[LC-ωPBE-D3(BJ)/SMD//B3LYP-D4] aqueous cleavage of the Zn-O bond of Zn(OH)(H2O)2-OIn(OH)2(H2O) (a cluster model of an oxide of In, Ga, Zn or Sn, such as IGZO or ITO) by F⁻, microsolvated by 3 extra waters, 1 mol/L etchant, metal binds the entering ligand first (remark: this method missed its lab check; includes the metal's uptake of water; the metal may hold too few waters; forms with a further bridge, which can be much lower, were left out): Gibbs free energy of the reactant complex relative to the separated reactants at 25 °C = 13.8 kJ mol⁻¹, Gibbs energy of activation Δ‡G for TS1 measured from the isolated reactants (formation of the Zn-F bond, 25 °C) = 31.9 kJ mol⁻¹, Gibbs free energy of the intermediate (bond intact, new non-water ligand on the metal) relative to the separated reactants at 25 °C = 3.2 kJ mol⁻¹, G_rel(TS2) at 25 °C (Zn–O bond rupture, isolated reactants = 0) = 39.0 kJ mol⁻¹, ΔG(separated reactants → product complex) at 25 °C = 24.4 kJ mol⁻¹
[ωB97M-V/SMD//B3LYP-D4] aqueous cleavage of the Sn-O bond of Sn(OH)3-OGa(OH)2(H2O) (a cluster model of an oxide of In, Ga, Zn or Sn, such as IGZO or ITO) by F⁻, microsolvated by 3 extra waters, 1 mol/L etchant, metal binds the entering ligand first (remark: this method missed its lab check; includes the metal's uptake of water; the metal may hold too few waters; forms with a further bridge, which can be much lower, were left out): Gibbs free energy of the reactant complex relative to the separated reactants at 25 °C = -63.3 kJ mol⁻¹, Gibbs free energy difference ΔG at 25 °C of transition state 1 (Sn-F formation accompanied by H transfer) with respect to the sum of the isolated reactants = -31.2 kJ mol⁻¹, Gibbs free energy of the intermediate (bond intact, new non-water ligand on the metal) relative to the separated reactants at 25 °C = -83.4 kJ mol⁻¹, G_rel(TS2) at 25 °C (Sn–O bond rupture, isolated reactants = 0) = -36.2 kJ mol⁻¹, ΔG(separated reactants → product complex) at 25 °C = -69.6 kJ mol⁻¹
[LC-ωPBE-D3(BJ)/SMD//B3LYP-D4] GeCl(OH)2–OGeH3 + H2O (aqueous Ge–O cleavage, GeO2 cluster model), in neat water with 3 additional explicit waters, associative route (remark: this method missed its lab check): Gibbs free energy of the reactant complex relative to the separated reactants at 25 °C = 14.4 kJ mol⁻¹, Gibbs energy of activation Δ‡G for TS1 measured from the isolated reactants (formation of the Ge-O bond, 25 °C) = 27.9 kJ mol⁻¹, relative Gibbs energy of intermediate 1 (adduct, 25 °C, separated reactants = 0) = 13.7 kJ mol⁻¹, relative Gibbs energy of the adduct INT2 (25 °C, separated reactants as zero) = 27.5 kJ mol⁻¹, Gibbs free energy of the third intermediate (adduct) relative to the separated reactants at 25 °C = 15.5 kJ mol⁻¹, TS4 Gibbs energy ΔG referenced to the separate reactants at 25 °C (Ge–O bond rupture) = 32.3 kJ mol⁻¹
[LC-ωPBE-D3(BJ)/SMD//B3LYP-D4] Sc–N bond cleavage in Sc(OH)2(H2O)-NHSc(OH)2(H2O) (a cluster model of ScN) by HCl in aqueous solution, 3 additional explicit water molecules, 1 M preassociated etchant, incoming ligand binds to the metal first (remark: this method missed its lab check; includes the metal's uptake of water; the metal may hold too few waters; forms with a further bridge, which can be much lower, were left out): Gibbs free energy of the reactant complex relative to the separated reactants at 25 °C = -117.1 kJ mol⁻¹, Gibbs energy of activation Δ‡G for TS1 measured from the isolated reactants (formation of the Sc-Cl bond, 25 °C) = -71.7 kJ mol⁻¹, Gibbs free energy of the intermediate (bond intact, new non-water ligand on the metal) relative to the separated reactants at 25 °C = -117.2 kJ mol⁻¹, G(TS2) − G(separated reactants) for Sc–N bond breaking with H transfer at 25 °C = -55.7 kJ mol⁻¹, ΔG(separated reactants → product complex) at 25 °C = -148.7 kJ mol⁻¹
[PBE0-D3(BJ)/SMD//B3LYP-D4] HF2⁻-mediated Si–O bond scission in aqueous Si(OH)3-OZr(OH)3 (a molecular model of zirconium silicate), plus 3 explicit H2O, etchant conc. 1 M, proceeding associatively (remark: this method missed its lab check; includes the metal's uptake of water; the metal may hold too few waters; forms with a further bridge, which can be much lower, were left out): Gibbs free energy of the reactant complex relative to the separated reactants at 25 °C = -35.7 kJ mol⁻¹, Gibbs energy of activation Δ‡G for TS1 measured from the isolated reactants (formation of the Si-F bond, 25 °C) = 4.5 kJ mol⁻¹, relative Gibbs energy of intermediate 1 (adduct, 25 °C, separated reactants = 0) = -3.2 kJ mol⁻¹, Gibbs free energy change from the isolated reactants to the second transition state (hydrogen transfer) at 25 °C = 17.4 kJ mol⁻¹, relative Gibbs energy of the adduct INT2 (25 °C, separated reactants as zero) = -1.4 kJ mol⁻¹, G_rel of the 3rd TS (Si-O bond-breaking step, T = 25 °C, zero at isolated reactants) = -0.9 kJ mol⁻¹
[r2SCAN-D4/SMD//B3LYP-D4] W–O bond-breaking reaction of WO2(OH)-OWO2OH (WO3 cluster model) in water with NH2OH as the O-nucleophile, microsolvated by 3 extra waters, 1 mol/L etchant, metal binds the entering ligand first (remark: this method missed its lab check; includes the metal's uptake of water; the metal may hold too few waters; forms with a further bridge, which can be much lower, were left out): Gibbs free energy of the reactant complex relative to the separated reactants at 25 °C = -51.0 kJ mol⁻¹, Gibbs free energy difference ΔG at 25 °C of transition state 1 (W-O formation accompanied by H transfer) with respect to the sum of the isolated reactants = -33.6 kJ mol⁻¹, Gibbs energy change at 25 °C from the separated reactants to the first intermediate (bond uncleaved, metal bearing a new group other than water) = -64.8 kJ mol⁻¹, Gibbs free energy change from the isolated reactants to the second transition state (hydrogen transfer) at 25 °C = -24.0 kJ mol⁻¹, relative free energy of the bond-intact second intermediate bearing a new non-aqua ligand on the metal (25 °C, sum of isolated reactants set to zero) = -35.7 kJ mol⁻¹, ΔG(separated reactants → product complex) at 25 °C = -12.2 kJ mol⁻¹
[ωB97M-V/SMD//B3LYP-D4] breaking of the Si-O bond in a cluster model of SiO2, Si(OH)2F-OSi(OH)3, on reaction with HF2⁻ in the aqueous phase, plus 3 explicit H2O, etchant conc. 1 M, proceeding associatively (remark: this method missed its lab check): Gibbs free energy of the reactant complex relative to the separated reactants at 25 °C = -3.0 kJ mol⁻¹, Gibbs free energy difference ΔG at 25 °C of transition state 1 (Si-F formation accompanied by H transfer) with respect to the sum of the isolated reactants = 18.1 kJ mol⁻¹, relative Gibbs energy of intermediate 1 (adduct, 25 °C, separated reactants = 0) = -4.1 kJ mol⁻¹, relative Gibbs energy of the adduct INT2 (25 °C, separated reactants as zero) = 20.5 kJ mol⁻¹, G_rel of the 3rd TS (Si-O bond-breaking step, T = 25 °C, zero at isolated reactants) = 31.7 kJ mol⁻¹, ΔG(separated reactants → product complex) at 25 °C = -17.0 kJ mol⁻¹
[r2SCAN-D4/SMD//B3LYP-D4] aqueous Si(OSiH3)2Cl-OSiH3 + F⁻ reaction (Si–O cleavage, SiO2 cluster model), plus 3 explicit H2O, etchant conc. 1 M, proceeding associatively (remark: this method missed its lab check): Gibbs free energy of the reactant complex relative to the separated reactants at 25 °C = 28.3 kJ mol⁻¹, Gibbs energy of activation Δ‡G for TS1 measured from the isolated reactants (formation of the Si-F bond, 25 °C) = 34.2 kJ mol⁻¹, ΔG of the adduct intermediate with respect to the separate reactants at 25 °C = -1.0 kJ mol⁻¹, G_rel(TS2) at 25 °C (Si–O bond rupture, isolated reactants = 0) = 81.2 kJ mol⁻¹, ΔG(separated reactants → product complex) at 25 °C = 10.1 kJ mol⁻¹
[ωB97M-V/SMD//B3LYP-D4] Ge–Ge bond-breaking reaction of NH4⁺/HF2⁻ with Ge(GeH3)(OH)2-GeH3, a cluster model for germanium, in water, adduct-free direct pathway, 1 M etchant as a preformed complex, 3 added explicit waters (remark: this method missed its lab check): Gibbs free energy of the reactant complex relative to the separated reactants at 25 °C = 15.5 kJ mol⁻¹, free energy of activation for step 1 (Ge-Ge bond rupture with Ge-F bond formation) relative to the separate reactants at 25 °C = 125.0 kJ mol⁻¹, ΔG of the intermediate vs. separated reactants (bond broken, new group bound to the center, 25 °C) = 117.4 kJ mol⁻¹, Gibbs free energy change from the isolated reactants to the second transition state (hydrogen transfer) at 25 °C = 119.2 kJ mol⁻¹, ΔG(separated reactants → product complex) at 25 °C = 10.8 kJ mol⁻¹
[r2SCAN-D4/SMD//B3LYP-D4] Si–O bond cleavage in SiF3-OSiH3 (a cluster model of SiO2) by H3PO4 in aqueous solution, plus 3 explicit H2O, etchant conc. 1 M, proceeding associatively (remark: this method missed its lab check): Gibbs free energy of the reactant complex relative to the separated reactants at 25 °C = 21.7 kJ mol⁻¹, relative Gibbs energy of intermediate 1 (adduct, 25 °C, separated reactants = 0) = 8.8 kJ mol⁻¹, ΔG of TS2 vs. separated reactants (Si–O formation, 25 °C) = 21.3 kJ mol⁻¹, relative Gibbs energy of the adduct INT2 (25 °C, separated reactants as zero) = 9.3 kJ mol⁻¹, Gibbs free energy of the third intermediate (adduct) relative to the separated reactants at 25 °C = 17.1 kJ mol⁻¹, ΔG(TS4) vs. separated reactants (Si-O breaks, H transfer, 25 °C) = 42.1 kJ mol⁻¹
[r2SCAN-D4/SMD//B3LYP-D4] Si-Si bond scission by HF2⁻(aq) at the SiH2-SiH2 unit of cyclo-SiH2(SiH2)4 (a molecular model of a-Si), plus 3 explicit H2O, etchant conc. 1 M, proceeding associatively (remark: this method missed its lab check): Gibbs free energy of the reactant complex relative to the separated reactants at 25 °C = 30.0 kJ mol⁻¹, free energy of activation from the separated reactants to the first transition state at 25 °C (Si–F bond formation with 2 hydrogen transfers) = 60.1 kJ mol⁻¹, relative Gibbs energy of intermediate 1 (adduct, 25 °C, separated reactants = 0) = 51.0 kJ mol⁻¹, second-intermediate free energy referenced to the free reactants (bond broken, entering group bonded to the centre, 25 °C) = 82.9 kJ mol⁻¹, ΔG(separated reactants → product complex) at 25 °C = -57.3 kJ mol⁻¹
[ωB97M-V/C-PCM//B3LYP-D4] OH⁻-induced Si–Si bond breaking in SiH(OSiH3)2–SiH3 in water (cluster model for native silicon oxide), plus 3 explicit H2O, etchant conc. 1 M, proceeding associatively (remark: this method missed its lab check): Gibbs free energy of the reactant complex relative to the separated reactants at 25 °C = 47.1 kJ mol⁻¹, relative Gibbs energy of intermediate 1 (adduct, 25 °C, separated reactants = 0) = -5.6 kJ mol⁻¹, G(TS2) − G(separated reactants) for the Si–Si bond-breaking step at 25 °C = 4.0 kJ mol⁻¹, second-intermediate free energy referenced to the free reactants (bond broken, entering group bonded to the centre, 25 °C) = -26.1 kJ mol⁻¹, ΔG(separated reactants → product complex) at 25 °C = -135.1 kJ mol⁻¹
[r2SCAN-D4/SMD//B3LYP-D4] breaking of the Ga-P bond in a cluster model of GaP, Ga(OH)2(H2O)-PH2, on reaction with OH⁻ in the aqueous phase, hydrolysis reaction, 2 additional explicit waters, etchant concentration 1 mol/L (remark: this method missed its lab check; includes the metal's uptake of water; the metal may hold too few waters): Gibbs free energy of the reactant complex relative to the separated reactants at 25 °C = -67.5 kJ mol⁻¹, G_rel of the first TS (Ga-O forming, Ga-P breaking) at 25 °C, referenced to the free reactants = 25.6 kJ mol⁻¹, Gibbs energy of the intermediate relative to the separated reactants (with the bond broken and no new group other than water on the metal, 25 °C) = 0.9 kJ/mol, Gibbs free energy change from the isolated reactants to the second transition state (hydrogen transfer) at 25 °C = -3.8 kJ mol⁻¹, ΔG(separated reactants → product complex) at 25 °C = -65.6 kJ mol⁻¹
[LC-ωPBE-D3(BJ)/SMD//B3LYP-D4] Si–Sn bond cleavage in SiF3-SnH3 (a cluster model of SiGeSn) by HF in aqueous solution, plus 3 explicit H2O, etchant conc. 1 M, proceeding associatively (remark: this method missed its lab check): Gibbs free energy of the reactant complex relative to the separated reactants at 25 °C = 30.9 kJ mol⁻¹, free energy of activation from the separated reactants to the first transition state at 25 °C (Si–F bond formation with 2 hydrogen transfers) = 36.0 kJ mol⁻¹, relative Gibbs energy of intermediate 1 (adduct, 25 °C, separated reactants = 0) = 5.2 kJ mol⁻¹, G_rel(TS2) at 25 °C (Si–Sn bond rupture, isolated reactants = 0) = 81.8 kJ mol⁻¹, second-intermediate free energy referenced to the free reactants (bond broken, entering group bonded to the centre, 25 °C) = 77.9 kJ mol⁻¹, free energy of the third intermediate, with the bond cleaved and a new group attached to the centre, with respect to the isolated reactants at 25 °C = 68.4 kJ mol⁻¹
[ωB97M-V/SMD//B3LYP-D4] aqueous cleavage of the Si-O bond of SiF3-OAs(OH)2 (a cluster model of arsenic-doped oxide) by HF with H3O⁺, microsolvated by 3 additional H2O, c(preassociated etchant) = 1 mol/L, associative path (remark: this method missed its lab check): Gibbs free energy of the reactant complex relative to the separated reactants at 25 °C = 20.4 kJ mol⁻¹, Gibbs free energy difference ΔG at 25 °C of transition state 1 (Si-F formation accompanied by H transfer) with respect to the sum of the isolated reactants = 33.1 kJ mol⁻¹, relative Gibbs energy of intermediate 1 (adduct, 25 °C, separated reactants = 0) = 6.5 kJ mol⁻¹, TS2 free energy vs. free reactants (2 H transfers, 25 °C) = 18.7 kJ mol⁻¹, relative Gibbs energy of the adduct INT2 (25 °C, separated reactants as zero) = 12.8 kJ mol⁻¹, ΔG(isolated reactants → TS3) at 25 °C with the Si-O bond forming in TS3 = 23.7 kJ mol⁻¹
[r2SCAN-D4/SMD//B3LYP-D4] Si–Si scission by OH⁻(aq) at SiH-Si in the Si(100) cluster model (dimer backbond, H-terminated Si9 cage), plus 3 explicit H2O, etchant conc. 1 M, proceeding associatively (remark: this method missed its lab check): Gibbs free energy of the reactant complex relative to the separated reactants at 25 °C = 30.7 kJ mol⁻¹, Gibbs energy of activation Δ‡G for TS1 measured from the isolated reactants (formation of the Si-O bond, 25 °C) = 49.6 kJ mol⁻¹, relative Gibbs energy of intermediate 1 (adduct, 25 °C, separated reactants = 0) = 32.8 kJ mol⁻¹, G(TS2) − G(separated reactants) for the Si–Si bond-breaking step at 25 °C = 50.5 kJ mol⁻¹, second-intermediate free energy referenced to the free reactants (bond broken, entering group bonded to the centre, 25 °C) = 30.1 kJ mol⁻¹, ΔG(TS3, H transfer) vs. separated reactants at 25 °C = 24.7 kJ mol⁻¹
[ωB97M-V/C-PCM//B3LYP-D4] breaking of the Al-O bond in a cluster model of Al2O3, Al(OH)F(H2O)-OAl(OH)2(H2O), on reaction with HF2⁻ in the aqueous phase, microsolvated by 3 extra waters, 1 mol/L etchant, metal binds the entering ligand first (remark: this method missed its lab check; includes the metal's uptake of water; the metal may hold too few waters; forms with a further bridge, which can be much lower, were left out): Gibbs free energy of the reactant complex relative to the separated reactants at 25 °C = -9.2 kJ mol⁻¹, Gibbs free energy difference ΔG at 25 °C of transition state 1 (Al-F formation accompanied by H transfer) with respect to the sum of the isolated reactants = -1.4 kJ mol⁻¹, Gibbs energy change at 25 °C from the separated reactants to the first intermediate (bond uncleaved, metal bearing a new group other than water) = -76.9 kJ mol⁻¹, ΔG of TS2 vs. separated reactants (Al–F formation, 25 °C) = -53.5 kJ mol⁻¹, relative free energy of the bond-intact second intermediate bearing a new non-aqua ligand on the metal (25 °C, sum of isolated reactants set to zero) = -105.6 kJ mol⁻¹, G_rel of the 3rd TS (Al-O bond-breaking step, T = 25 °C, zero at isolated reactants) = -67.9 kJ mol⁻¹
[ωB97M-V/SMD//B3LYP-D4] Si–O bond cleavage in Si(OSiH3)3-OSiH3 (a cluster model of SiO2) by H3PO4 in aqueous solution, plus 3 explicit H2O, etchant conc. 1 M, proceeding associatively (remark: this method missed its lab check): Gibbs free energy of the reactant complex relative to the separated reactants at 25 °C = 32.8 kJ mol⁻¹, relative Gibbs energy of intermediate 1 (adduct, 25 °C, separated reactants = 0) = 66.1 kJ mol⁻¹, Gibbs free energy change from the isolated reactants to the second transition state (hydrogen transfer) at 25 °C = 76.4 kJ mol⁻¹, relative Gibbs energy of the adduct INT2 (25 °C, separated reactants as zero) = 76.2 kJ mol⁻¹, ΔG(separated reactants → product complex) at 25 °C = 38.5 kJ mol⁻¹
[ωB97M-V/C-PCM//B3LYP-D4] aqueous cleavage of the In-N bond of [In(OH)3-NH2]⁻ (a cluster model of InN in an alkali) by F⁻, microsolvated by 3 extra waters, 1 mol/L etchant, metal binds the entering ligand first (remark: this method missed its lab check; continuum solvation is poor at so high a charge; includes the metal's uptake of water; the metal may hold too few waters): Gibbs free energy of the reactant complex relative to the separated reactants at 25 °C = -16.6 kJ mol⁻¹, Gibbs energy of activation Δ‡G for TS1 measured from the isolated reactants (formation of the In-F bond, 25 °C) = 4.8 kJ mol⁻¹, Gibbs free energy of the intermediate (bond intact, new non-water ligand on the metal) relative to the separated reactants at 25 °C = -13.5 kJ mol⁻¹, G_rel(TS2) at 25 °C (In–N bond rupture, isolated reactants = 0) = 5.5 kJ mol⁻¹, ΔG(separated reactants → product complex) at 25 °C = -11.3 kJ mol⁻¹
[LC-ωPBE-D3(BJ)/SMD//B3LYP-D4] breaking of the Si-Sn bond in a cluster model of SiGeSn, SiH2(OH)-SnH3, on reaction with OH⁻ in the aqueous phase, plus 3 explicit H2O, etchant conc. 1 M, proceeding associatively (remark: this method missed its lab check): Gibbs free energy of the reactant complex relative to the separated reactants at 25 °C = -11.3 kJ mol⁻¹, Gibbs free energy difference ΔG at 25 °C of transition state 1 (Si-O formation accompanied by H transfer) with respect to the sum of the isolated reactants = 43.7 kJ mol⁻¹, relative Gibbs energy of intermediate 1 (adduct, 25 °C, separated reactants = 0) = 16.7 kJ mol⁻¹, G_rel(TS2) at 25 °C (Si–Sn bond rupture, isolated reactants = 0) = 33.3 kJ mol⁻¹, second-intermediate free energy referenced to the free reactants (bond broken, entering group bonded to the centre, 25 °C) = -37.1 kJ mol⁻¹, ΔG(TS3, H transfer) vs. separated reactants at 25 °C = -12.2 kJ mol⁻¹
[ωB97M-V/C-PCM//B3LYP-D4] aqueous cleavage of the Si-O bond of SiF2-O in the ring SiF2O(SiH2O) (a cluster model of strained SiO2) by F⁻, plus 3 explicit H2O, etchant conc. 1 M, proceeding associatively (remark: this method missed its lab check): Gibbs free energy of the reactant complex relative to the separated reactants at 25 °C = 43.8 kJ mol⁻¹, ΔG of the adduct intermediate with respect to the separate reactants at 25 °C = -75.8 kJ mol⁻¹, G_rel(TS2) at 25 °C (Si–O bond rupture, isolated reactants = 0) = -59.7 kJ mol⁻¹, ΔG(separated reactants → product complex) at 25 °C = -145.6 kJ mol⁻¹
[ωB97M-V/SMD//B3LYP-D4] breaking of the Si-N bond in a cluster model of SiCN, Si(NH2)3-NHSi(CH3)3, on reaction with HF2⁻ in the aqueous phase, plus 3 explicit H2O, etchant conc. 1 M, proceeding associatively (remark: this method missed its lab check): Gibbs free energy of the reactant complex relative to the separated reactants at 25 °C = 15.4 kJ mol⁻¹, Gibbs energy of activation Δ‡G for TS1 measured from the isolated reactants (formation of the Si-F bond, 25 °C) = 30.9 kJ mol⁻¹, relative Gibbs energy of intermediate 1 (adduct, 25 °C, separated reactants = 0) = -24.4 kJ mol⁻¹, relative Gibbs energy of the adduct INT2 (25 °C, separated reactants as zero) = 22.3 kJ mol⁻¹, ΔG(TS3, H transfer) vs. separated reactants at 25 °C = 25.5 kJ mol⁻¹, Gibbs free energy of the third intermediate (adduct) relative to the separated reactants at 25 °C = 0.7 kJ mol⁻¹
[PBE0-D3(BJ)/SMD//B3LYP-D4] aqueous cleavage of the Si-N bond of SiH2(NH2)-NHSiH3 (a cluster model of hydrogen-rich nitride or polysilazane) by F⁻, plus 3 explicit H2O, etchant conc. 1 M, proceeding associatively (remark: this method missed its lab check): Gibbs free energy of the reactant complex relative to the separated reactants at 25 °C = 19.8 kJ mol⁻¹, Gibbs energy of activation Δ‡G for TS1 measured from the isolated reactants (formation of the Si-F bond, 25 °C) = 47.7 kJ mol⁻¹, relative Gibbs energy of intermediate 1 (adduct, 25 °C, separated reactants = 0) = 32.1 kJ mol⁻¹, Gibbs free energy change from the isolated reactants to the second transition state (hydrogen transfer) at 25 °C = 42.2 kJ mol⁻¹, relative Gibbs energy of the adduct INT2 (25 °C, separated reactants as zero) = 27.8 kJ mol⁻¹, ΔG(isolated reactants → TS3) at 25 °C with the Si-O bond forming in TS3 = 71.6 kJ mol⁻¹
[r2SCAN-D4/SMD//B3LYP-D4] Si-O bond-breaking step for hydridosilsesquioxane (cluster model SiH(OH)2-OSiH3) reacting with the HF/H3O⁺ pair in water, microsolvated by 3 additional H2O, c(preassociated etchant) = 1 mol/L, associative path (remark: this method missed its lab check): Gibbs free energy of the reactant complex relative to the separated reactants at 25 °C = 24.7 kJ mol⁻¹, Gibbs free energy difference ΔG at 25 °C of transition state 1 (Si-F formation accompanied by H transfer) with respect to the sum of the isolated reactants = 56.3 kJ mol⁻¹, relative Gibbs energy of intermediate 1 (adduct, 25 °C, separated reactants = 0) = 38.1 kJ mol⁻¹, Gibbs free energy change from the isolated reactants to the second transition state (hydrogen transfer) at 25 °C = 39.8 kJ mol⁻¹, relative Gibbs energy of the adduct INT2 (25 °C, separated reactants as zero) = 39.0 kJ mol⁻¹, ΔG(separated reactants → product complex) at 25 °C = 11.4 kJ mol⁻¹
[r2SCAN-D4/SMD//B3LYP-D4] the aqueous cleavage of the Si-O bond of SiF3-OB(OH)3⁻ (a cluster model of borosilicate glass) by HF with H3O⁺, 3 further explicit waters, etchant at 1 mol/L, its parts already together, associative path (remark: this method missed its lab check): Gibbs free energy of the reactant complex relative to the separated reactants at 25 °C = -23.8 kJ mol⁻¹, Gibbs free energy difference ΔG at 25 °C of transition state 1 (Si-F formation accompanied by H transfer) with respect to the sum of the isolated reactants = -5.5 kJ mol⁻¹, relative Gibbs energy of intermediate 1 (adduct, 25 °C, separated reactants = 0) = -43.6 kJ mol⁻¹, relative Gibbs energy of the adduct INT2 (25 °C, separated reactants as zero) = -32.1 kJ mol⁻¹, ΔG(isolated reactants → TS3) at 25 °C with the Si-O bond forming in TS3 = -14.1 kJ mol⁻¹, Gibbs free energy of the third intermediate (adduct) relative to the separated reactants at 25 °C = -43.0 kJ mol⁻¹
[LC-ωPBE-D3(BJ)/SMD//B3LYP-D4] splitting of the Nb–N bond of NbO(OH)2-NHNbO(OH)2 (a molecular model of the oxidised surface of niobium nitride) on reaction with HCl in water, 3 additional explicit water molecules, 1 M preassociated etchant, incoming ligand binds to the metal first (remark: this method missed its lab check; includes the metal's uptake of water; the metal may hold too few waters; forms with a further bridge, which can be much lower, were left out): Gibbs free energy of the reactant complex relative to the separated reactants at 25 °C = -86.6 kJ mol⁻¹, Gibbs energy of activation Δ‡G for TS1 measured from the isolated reactants (formation of the Nb-Cl bond, 25 °C) = -64.6 kJ mol⁻¹, Gibbs free energy of the intermediate (bond intact, new non-water ligand on the metal) relative to the separated reactants at 25 °C = -93.3 kJ mol⁻¹, ΔG(separated reactants → product complex) at 25 °C = -129.3 kJ mol⁻¹
[ωB97M-V/SMD//B3LYP-D4] the aqueous cleavage of the Si-Ge bond of SiH2(GeH3)-GeH3 (a cluster model of SiGe) by water (helped by HF), 3 further explicit waters, etchant at 1 mol/L, direct path with no adduct (remark: this method missed its lab check): Gibbs free energy of the reactant complex relative to the separated reactants at 25 °C = 26.9 kJ mol⁻¹, G_rel(TS1) for Si-O formation, Si-Ge scission and H transfer (T = 25 °C, separated reactants = 0) = 124.2 kJ mol⁻¹, ΔG of the intermediate vs. separated reactants (bond broken, new group bound to the center, 25 °C) = 118.0 kJ mol⁻¹, TS2 free energy vs. free reactants (4 H transfers, 25 °C) = 118.3 kJ mol⁻¹, ΔG(separated reactants → product complex) at 25 °C = -22.4 kJ mol⁻¹
[LC-ωPBE-D3(BJ)/SMD//B3LYP-D4] aqueous cleavage of the Si-H bond of Si(OSiH3)(SiH3)2-H (a cluster model of silicon's native oxide) by water, in neat water with 3 additional explicit waters, associative route (remark: this method missed its lab check): Gibbs free energy of the reactant complex relative to the separated reactants at 25 °C = 24.3 kJ mol⁻¹, ΔG of the adduct intermediate with respect to the separate reactants at 25 °C = 90.2 kJ mol⁻¹, ΔG(separated reactants → TS2) for Si–H bond cleavage with transfer of H at 25 °C = 93.9 kJ mol⁻¹, ΔG(separated reactants → product complex) at 25 °C = -57.5 kJ mol⁻¹
[LC-ωPBE-D3(BJ)/SMD//B3LYP-D4] aqueous Ge–H oxidation of Ge, modeled by the cluster GeH(GeH3)2-H, with HO2⁻ as the oxidizing agent, extra explicit H2O: 3, etchant: 1 mol/L, mechanism: one-step oxidation (remark: this method missed its lab check): Gibbs free energy of the reactant complex relative to the separated reactants at 25 °C = 17.8 kJ mol⁻¹, G(TS) − G(separated reactants) at 25 °C for forming Ge-O and H-O while breaking Ge-H and O-O = 157.7 kJ mol⁻¹, ΔG(separated reactants → product complex) at 25 °C = -334.3 kJ mol⁻¹
[LC-ωPBE-D3(BJ)/SMD//B3LYP-D4] the aqueous cleavage of the Si-O bond of Si(OH)-O at a corner of the cube Si8O12, whose other corners bear H (a cluster model of SiO2) by HF with H3O⁺, 3 further explicit waters, etchant at 1 mol/L, its parts already together, associative path (remark: this method missed its lab check): Gibbs free energy of the reactant complex relative to the separated reactants at 25 °C = 25.7 kJ mol⁻¹, Gibbs free energy difference ΔG at 25 °C of transition state 1 (Si-F formation accompanied by H transfer) with respect to the sum of the isolated reactants = 86.5 kJ mol⁻¹, relative Gibbs energy of intermediate 1 (adduct, 25 °C, separated reactants = 0) = 27.8 kJ mol⁻¹, relative Gibbs energy of the adduct INT2 (25 °C, separated reactants as zero) = 48.7 kJ mol⁻¹, Gibbs free energy change from the isolated reactants to the third transition state (coupled Si-O cleavage and H transfer) at 25 °C = 64.5 kJ mol⁻¹, ΔG(separated reactants → product complex) at 25 °C = 15.8 kJ mol⁻¹
[DLPNO-CCSD(T)/CBS//B3LYP-D4 plus ωB97M-V/SMD solvation] aqueous hydrolysis of the silicon–nitrogen bond by H2O in silicon nitride modeled as the SiF3-NHSiH3 cluster, in neat water with 3 additional explicit waters, associative route (remark: this method missed its lab check): Gibbs free energy of the reactant complex relative to the separated reactants at 25 °C = 21.0 kJ mol⁻¹, Gibbs energy of activation Δ‡G for TS1 measured from the isolated reactants (formation of the Si-O bond, 25 °C) = 30.8 kJ mol⁻¹, relative Gibbs energy of intermediate 1 (adduct, 25 °C, separated reactants = 0) = 12.3 kJ mol⁻¹, relative Gibbs energy of the adduct INT2 (25 °C, separated reactants as zero) = 24.6 kJ mol⁻¹, ΔG(TS3, H transfer) vs. separated reactants at 25 °C = 26.1 kJ mol⁻¹, Gibbs free energy of the third intermediate (adduct) relative to the separated reactants at 25 °C = -12.9 kJ mol⁻¹
[ωB97M-V/C-PCM//B3LYP-D4] H2SO5 oxidation of the Si–H bond of the Si model cluster SiH(SiH3)2–H in water, one-step oxidation by 1 molar preassociated etchant with 3 added explicit waters (remark: this method missed its lab check): Gibbs free energy of the reactant complex relative to the separated reactants at 25 °C = 36.5 kJ mol⁻¹, ΔG(separated reactants → product complex) at 25 °C = -396.4 kJ mol⁻¹